First-principles data

* Zn_1 on Fe(100): RPBE (remark: the same calculation in r2SCAN+rVV10 missed its lab check on metal adatoms) adsorption energy relative to the free atom (negative = bound) -0.876 eV
* single Al adatom on the Al_0.75Zr_0.25 surface alloy on Al(111) (alloyed in the top layer only): RPBE (remark: the same calculation in r2SCAN+rVV10 missed its lab check on metal adatoms; the added element's arrangement is assumed) adsorption energy relative to the free atom (negative = bound) -2.340 eV
* single iron adatom on the bare NiSi(010) surface indexed in the Pnma setting with b as the smallest lattice parameter: r2SCAN+rVV10 (remark: this method missed its lab check on metal adatoms; probably depends on the cell's size; functionals disagree on its spin; the thin slab distorts; the surface is metastable, as it has a lower form) adsorption energy relative to the free atom (negative = bound) -4.725 eV
* Ta/Pt(111) (single adatom, 3% biaxial tensile strain): r2SCAN+rVV10 (remark: this method missed its lab check on metal adatoms; the slab's magnetism may be an artefact) adsorption energy relative to the free atom (negative = bound) -8.766 eV
* a single Mn adatom on monolayer 1T-ZrS2: PBEsol (remark: the same calculation in r2SCAN+rVV10 missed its lab check on metal adatoms; a closer site of lower spin may have been missed) adsorption energy relative to the free atom (negative = bound) -3.791 eV
* Zn_1 on Cu(111): r2SCAN+rVV10 (remark: this method missed its lab check on metal adatoms) adsorption energy relative to the free atom (negative = bound) -1.523 eV
* Ga_1 on Ir(111): RPBE (remark: the same calculation in r2SCAN+rVV10 missed its lab check on metal adatoms) adsorption energy relative to the free atom (negative = bound) -3.152 eV
* adsorbed Re monomer on fully Cl-capped Si(111) (one Cl per topmost Si): r2SCAN+rVV10 (remark: this method missed its lab check on metal adatoms) adsorption energy relative to the free atom (negative = bound) -3.847 eV
* Pt/Au(111) (single adatom, 3% biaxial tensile strain): PBEsol (remark: the same calculation in r2SCAN+rVV10 missed its lab check on metal adatoms) adsorption energy relative to the free atom (negative = bound) -4.672 eV
* one Mn adatom on the Mo(110) surface biaxially compressed by 3%: RPBE (remark: the same calculation in r2SCAN+rVV10 missed its lab check on metal adatoms) adsorption energy relative to the free atom (negative = bound) -2.867 eV
* a single Pd adatom on Mg(0001): r2SCAN+rVV10 (remark: this method missed its lab check on metal adatoms) adsorption energy relative to the free atom (negative = bound) -4.058 eV
* a single Ni adatom on Ti(0001) under 3% of biaxial tension: r2SCAN+rVV10 (remark: this method missed its lab check on metal adatoms; the adatom is metastable, as it's lower once it enters or rearranges the surface) adsorption energy relative to the free atom (negative = bound) -4.448 eV
* isolated Co adatom on a pseudomorphic Cu monolayer on Rh(111): PBEsol (remark: the same calculation in r2SCAN+rVV10 missed its lab check on metal adatoms; the added element's arrangement is assumed) adsorption energy relative to the free atom (negative = bound) -3.627 eV
* a single Nb adatom on TiN(111), with a full layer of O in the places of the next N: RPBE (remark: the same calculation in r2SCAN+rVV10 missed its lab check on metal adatoms; an idealized termination) adsorption energy relative to the free atom (negative = bound) -4.709 eV
* Sb_1 on W(100): r2SCAN+rVV10 (remark: not checked against measurements; the program warned about an electronic state; the slab's magnetism may be an artefact) adsorption energy relative to the free atom (negative = bound) -5.637 eV
* a single W adatom on two layers of pseudomorphic Mo on Ru(0001): PBEsol (remark: the same calculation in r2SCAN+rVV10 missed its lab check on metal adatoms; the adatom is partly embedded, or the surface buckles under it; the added element's arrangement is assumed) adsorption energy relative to the free atom (negative = bound) -7.000 eV
* isolated V adatom on clean Ta-terminated θ-TaN(0001): rev-vdW-DF2 (remark: the same calculation in r2SCAN+rVV10 missed its lab check on metal adatoms) adsorption energy relative to the free atom (negative = bound) -4.893 eV
* H_1 on Zr(0001): r2SCAN+rVV10 (remark: not checked against measurements; the slab's magnetism may be an artefact) adsorption energy relative to the free atom (negative = bound) -3.549 eV
* a single Au adatom on bare NiAl(110): r2SCAN+rVV10 (remark: this method missed its lab check on metal adatoms) adsorption energy relative to the free atom (negative = bound) -3.654 eV
* single Cu adatom on monolayer h-BN under 3% of biaxial tension: HSE06+D3(BJ)//r2SCAN+rVV10 (remark: the same calculation in r2SCAN+rVV10 missed its lab check on metal adatoms) adsorption energy relative to the free atom (negative = bound) -0.275 eV
* lone Cl ad-atom directly on GaN(10-10), with no layer in between: PBEsol (remark: not checked against measurements) adsorption energy relative to the free atom (negative = bound) -2.684 eV
* single adatom of Cr on a one-layer-thick MoTe2 sheet: HSE06+D3(BJ)//r2SCAN+rVV10 (remark: the same calculation in r2SCAN+rVV10 missed its lab check on metal adatoms) adsorption energy relative to the free atom (negative = bound) -1.291 eV
* a single Na adatom on bare β-Mo2N(001): RPBE (remark: the same calculation in r2SCAN+rVV10 missed its lab check on metal adatoms) adsorption energy relative to the free atom (negative = bound) -1.275 eV
* lone Sn ad-atom directly on AlN(10-10), with no layer in between: r2SCAN+rVV10 (remark: this method missed its lab check on metal adatoms) adsorption energy relative to the free atom (negative = bound) -2.847 eV
* lone Sb ad-atom directly on InP(110), with no layer in between: HSE06+D3(BJ)//r2SCAN+rVV10 (remark: not checked against measurements) adsorption energy relative to the free atom (negative = bound) -2.140 eV
* isolated Re atom adsorbed on diamond(111) capped by a full monolayer of H, one per top C atom: HSE06+D3(BJ)//r2SCAN+rVV10 (remark: the same calculation in r2SCAN+rVV10 missed its lab check on metal adatoms; the adatom is metastable, as it's lower once it enters or rearranges the surface; it has partly or wholly broken a bond of the surface) adsorption energy relative to the free atom (negative = bound) -0.443 eV
* Si_1 on Hf(0001): PBEsol (remark: not checked against measurements) adsorption energy relative to the free atom (negative = bound) -5.320 eV
* lone S ad-atom directly on InAs(110), with no layer in between: rev-vdW-DF2 (remark: not checked against measurements) adsorption energy relative to the free atom (negative = bound) -3.185 eV
* a single Na adatom on monolayer MoSe2: rev-vdW-DF2 (remark: the same calculation in r2SCAN+rVV10 missed its lab check on metal adatoms) adsorption energy relative to the free atom (negative = bound) -0.933 eV
* a single Pt adatom on 4H-SiC(0001), with one H on each top Si atom: rev-vdW-DF2 (remark: the same calculation in r2SCAN+rVV10 missed its lab check on metal adatoms; it has partly or wholly broken a bond of the surface) adsorption energy relative to the free atom (negative = bound) -4.201 eV
* a single Ti adatom on monolayer WSe2 under 3% of biaxial tension: rev-vdW-DF2 (remark: the same calculation in r2SCAN+rVV10 missed its lab check on metal adatoms; a closer site of lower spin may have been missed) adsorption energy relative to the free atom (negative = bound) -1.911 eV
* Ge_1 on Ag(111): r2SCAN+rVV10 (remark: not checked against measurements) adsorption energy relative to the free atom (negative = bound) -3.025 eV